Computed values

With G0W0 with the Bethe-Salpeter equation (from r2SCAN), we obtain for Li3BiO4 (P2/c) (remark: estimated for the indirect exciton, with the direct one at 3.34 eV) a calculated optical energy gap from BSE on top of G0W0 of 3.20 eV.

Experimentally, Y3Al5O12 (Ia-3d) has a band gap of 6.5 eV (garnet, 298 K). With G0W0 with the Bethe-Salpeter equation (from r2SCAN), we obtain for YAG (yttrium aluminium garnet) a calculated optical energy gap from BSE on top of G0W0 of 6.65 eV, a lowest direct excitonic transition energy from G₀W₀ and the Bethe–Salpeter equation of 6.65 eV and a calculated exciton binding energy included in the optical gap of 0.79 eV.

With G0W0 with the Bethe-Salpeter equation (from r2SCAN), we obtain for Hf7SiO16 (P1, triclinic) a calculated optical energy gap from BSE on top of G0W0 of 5.83 eV and a calculated exciton binding energy included in the optical gap of 0.82 eV.

Calculations on LiLa2SbO6 (P2_1/c, monoclinic) with G0W0 with the Bethe-Salpeter equation (from r2SCAN) (remark: estimated for the indirect exciton, with the direct one at 6.72 eV) yield a calculated optical energy gap from BSE on top of G0W0 of 6.46 eV.

With G0W0 with the Bethe-Salpeter equation (from r2SCAN), we obtain for Ba3Al2N4 (Pnna, orthorhombic) (remark: estimated for the indirect exciton, with the direct one at 2.66 eV) a calculated optical energy gap from BSE on top of G0W0 of 2.57 eV.

Calculations on ordered Sn0.5Ge0.5O2 (P-42_1m, tetragonal) with G0W0 with the Wannier-Mott model (from r2SCAN) (remark: with the binding by the Wannier-Mott model) yield a calculated optical energy gap from BSE on top of G0W0 of 3.39 eV and a lowest direct excitonic transition energy from G₀W₀ and the Bethe–Salpeter equation of 3.39 eV.

With G0W0 with the Wannier-Mott model (from r2SCAN), we obtain for MgZn2Te3 (Cc, monoclinic) (remark: with the binding by the Wannier-Mott model) a calculated optical energy gap from BSE on top of G0W0 of 2.86 eV.

With G0W0 with the Bethe-Salpeter equation (from r2SCAN), we obtain for ordered Hf0.5Zr0.5O2 (P2_1, monoclinic) (remark: estimated for the indirect exciton, with the direct one at 5.67 eV) a calculated optical energy gap from BSE on top of G0W0 of 5.47 eV.

With G0W0 with the Bethe-Salpeter equation (from r2SCAN), we obtain for RbZnCl3 (Cmc2_1, orthorhombic) a calculated optical energy gap from BSE on top of G0W0 of 6.57 eV, a lowest direct excitonic transition energy from G₀W₀ and the Bethe–Salpeter equation of 6.57 eV and a calculated exciton binding energy included in the optical gap of 0.87 eV.

Calculations on SrGa4Se7 (Pmn2_1, orthorhombic) with G0W0 with the Wannier-Mott model (from r2SCAN) (remark: with the binding by the Wannier-Mott model) yield a calculated optical energy gap from BSE on top of G0W0 of 3.19 eV and a lowest direct excitonic transition energy from G₀W₀ and the Bethe–Salpeter equation of 3.20 eV.

Calculations on Na8Al6Si6O25 (P23) with G0W0 with the Bethe-Salpeter equation (from r2SCAN) yield a calculated optical energy gap from BSE on top of G0W0 of 2.85 eV, a lowest direct excitonic transition energy from G₀W₀ and the Bethe–Salpeter equation of 2.86 eV and a calculated exciton binding energy included in the optical gap of 1.07 eV.

With G0W0 with the Bethe-Salpeter equation (from r2SCAN), we obtain for Li4SnSe4 (Pnma, orthorhombic) a calculated optical energy gap from BSE on top of G0W0 of 3.02 eV, a lowest direct excitonic transition energy from G₀W₀ and the Bethe–Salpeter equation of 3.07 eV and a calculated exciton binding energy included in the optical gap of 0.31 eV.